First-principles data

DFT-r2SCAN predicts that a (001) slab of Fe₂Ge₂Yb (space group No. 139) (top layer half a layer of Yb, then Ge) has an outward shift δz of outer Yb atoms with respect to mid-slab of -0.27 Å.
r²SCAN+rVV10 gives a (001) slab of EuLiSb (space group No. 62) (top layer Eu, then Sb) an outward shift δz of outer Eu atoms with respect to mid-slab of -0.14 Å.